DFT results

HSEsol run on Ti5Al11 [P4mm], +2.4% uniaxial strain along [110] finished: mean density of states in a window of roughly ±0.4 eV centred on E_F = 0.318 states/eV per atom